Crystal & Symmetry & Case & Method & Remark & Result \\
\hline
PtSSe & R-3m & R-3m ordered phase, 38% dissimilar pairs & HSE06+D3(BJ) & doubtful: it includes the strain energy of another functional's geometry & energy relative to the R-3m order with 25% unlike pairs 5.372 meV/atom \\
YAgO$_2$ & P6$_3$/mmc & - & PET-MAD-S 1.6 (machine-learned potential) & - & elastic constant C44 13.23 GPa; Poisson's ratio (Hill average) 0.358 \\
FeIn$_2$SnO$_6$ & R-3 & ferromagnetic & DFT-r2SCAN & doubtful: the run may have ended in a false, metastable or unconverged electronic or spin state & density of states within about 0.4 eV of the Fermi level 0.295 states/eV per atom \\
SrMnSn$_2$O$_7$ & Ama2 & - & DFT-r2SCAN & - & largest spin moment on one atom 2.950 μB \\
Rb2MgMnF6 & P4/mmm & +1.5% biaxial strain in the (001) plane, other dimensions held & PBEsol+U & not the ground state & largest spin moment on one atom 4.694 μB \\
C14H8S6 & P21/c & at 2 GPa & PBEsol+D3(BJ) & - & computed band gap 0.9 eV \\
CsYCl2Br2 & R3m & - & DFT-r2SCAN & - & lattice constant a 5.124 Å; lattice constant c 27.29 Å; density 3.632 g/cm³; mean distance to the nearest neighbour 2.908 Å \\
Sc5Ir6Al & Immm & - & DFT-PBEsol & - & volume 16 Å³ per atom \\